Computed values

| Formula | Space group | Case | Method | Remark | Result | experiment |
|---|---|---|---|---|---|---|
| BaSrCr4O8 | P-31m | - | rigid-ion Morse (force field) | doubtful: it relaxed to a cell whose proportions differ from the given one's by over 8% | bulk modulus 90 GPa | - |
| HgPbSe | P3m1 | - | LDA | doubtful: it includes the strain energy of another functional's geometry | energy of formation -0.22 eV per atom | - |
| Pb3CdSe4 | P4/mmm | -2% biaxial strain in the (100) plane | r²SCAN | - | energy relative to the unstrained cell 7.467 meV/atom; mean in-plane stress, positive in tension -2.127 GPa | - |
| Mg2Sn5S5Se2 | R3m | biaxially strained by -2.4% in the (10-10) plane | LDA | - | calculated band gap 0.00 eV | - |
| Ag2HfCl6 | R-3 | - | rev-vdW-DF2 | without LO-TO splitting | top optical phonon 326 cm⁻¹ | - |
| Al7PAs2Sb4 | R3m | at 2 GPa | mTASK | - | mean electron mass 0.34 electron masses | - |
| Ba2MgS3 | P-3m1 | - | GGA-PBEsol | - | lowest optical phonon at the zone centre (negative if imaginary) 65.55 cm⁻¹ | - |
| Ta8Ru3Cu | P4/mmm | - | r²SCAN | - | bulk modulus 238 GPa | - |
| MnTiO3 | Pnma | - | r²SCAN | not the ground state | largest spin moment on one atom 4.504 μB | MnTiO3 (R-3): ordered moment 4.6 μB (for Mn, neutron diffraction) |
| MgGeP2 | I-42d | under biaxial strain of +3% in the (001) plane, other dimensions fixed | PBEsol+D3 | - | hole mass (harmonic mean over directions) 0.251 m_e; energy relative to the unstrained cell 18.61 meV/atom; mean in-plane stress, positive in tension 4.383 GPa | - |
| MoNi2Ag | P4/mmm | lattice parameters set to MoNi2Zn values | rMS-RPBEl | - | density of states within about 0.2 eV of the Fermi level 0.616 states/eV per atom; mean Fermi velocity 4.770 10⁵ m/s | - |
| MgLi2GeS4 | I-42m | - | MACE-MPA-0 (machine-learned potential) | - | shear modulus (Hill average) 18.70 GPa; Young's modulus (Hill average) 48.32 GPa; elastic constant C11 59.80 GPa; elastic constant C12 37.60 GPa; elastic constant C13 28.66 GPa; elastic constant C33 45.78 GPa | - |
| MgCd3S4 | R-3m | - | SevenNet-l3i5 (machine-learned potential) | - | shear modulus (Hill average) 30.35 GPa; Young's modulus (Hill average) 79.88 GPa; elastic constant C11 114.7 GPa; elastic constant C12 50.88 GPa; elastic constant C13 50.50 GPa; elastic constant C33 117.7 GPa | - |
| AlGaN2 | P-3m1 | - | r²SCAN | - | onset of strong absorption (10 per μm) 4.947 eV; reflectance at 589 nm 17.73 %; refractive index at 589 nm 2.454; extinction coefficient at 589 nm 0.000; refractive index at 193 nm 3.368; extinction coefficient at 193 nm 0.823 | - |
| C3ClN | P21/m | - | DSH | - | calculated band gap 6.96 eV | - |
| IrRhZnGa | F-43m | - | PET-OMat-S (machine-learned potential) | - | shear modulus (Hill average) 86.44 GPa; Young's modulus (Hill average) 226.1 GPa; elastic constant C11 297.1 GPa; elastic constant C12 145.6 GPa; elastic constant C44 94.41 GPa; Poisson's ratio (Hill average) 0.308 | - |
| CsRbH2 | P4/mmm | - | AM05 | - | lowest optical phonon at the zone centre (negative if imaginary) 25.28 cm⁻¹ | - |
| Mn3Al2B2 | Cmmm | moments aligned ferromagnetically | HSE06 | doubtful: it includes the strain energy of another functional's geometry | energy of formation 0.13 eV per atom | - |
| Co5Al4Ge | P4/mmm | - | GGA-PBEsol | - | lattice constant a 2.833 Å; lattice constant c 14.15 Å; density 6.947 g/cm³; mean distance to the nearest neighbour 2.440 Å | - |
| Sr3Y4O9 | R3 | - | GGA-PBEsol | - | mean electron mass 0.43 electron masses | - |
| CsRbOsO4 | C2 | - | HSE06 | - | calculated band gap 2.47 eV | - |
| VSn2PtS8 | P-3m1 | - | r2SCAN+rVV10 | - | largest spin moment on one atom 1.349 μB | - |
| Y2Ru2Ga3 | C2/m | - | GAM | - | volume 18.9 Å³ per atom | - |
| TiMn2In | P4/mmm | on the lattice of TiMn2Al | WC | - | density of states within about 0.2 eV of the Fermi level 0.584 states/eV per atom; mean Fermi velocity 2.451 10⁵ m/s; spin polarisation near the Fermi level -43.77 %; largest spin moment on one atom 1.673 μB | - |
| CoNiFe6 | Cmmm | shear strain of +4.5% between the [010] and [100] directions | PET-OMat-S (machine-learned potential) | - | energy relative to the unstrained cell 8.395 meV/atom; shear stress 5.232 GPa | - |
| Zn3Sb2 | P-3m1 | - | HSE06 | - | density of states within about 0.2 eV of the Fermi level 0.223 states/eV per atom | - |
| MgCuAgZn6 | Cm | +1.5% biaxial strain in the (010) plane | r²SCAN | - | lattice constant a 8.803 Å; lattice constant b 3.845 Å; lattice constant c 8.293 Å; density 7.362 g/cm³; mean distance to the nearest neighbour 2.667 Å; shortest distance from Mg to its first shell of neighbours 2.743 Å | - |
| In5N3As2 | C2 | - | SevenNet-0 (machine-learned potential) | - | volume 20.5 Å³ per atom | - |
| Ta4Os2NiPdSn4 | I-4 | biaxially strained by +3% in the (001) plane | HSE06 | doubtful | mean electron mass 0.75 electron masses | - |
| SrCaZr3O8 | Cm | - | r2SCAN+rVV10 | - | calculated band gap 4.35 eV | - |
| full-Heusler Co2MnGa | - | - | GGA-PBEsol | - | net moment 1.02 μB per atom | saturation moment per atom 1.01 μB (cubic Heusler) |
| Cd2Al2Se3Te2 | P-3m1 | biaxially strained by +3% in the (0001) plane | rev-vdW-DF2 | - | energy relative to the unstrained cell 12.99 meV/atom; mean in-plane stress, positive in tension 2.498 GPa | - |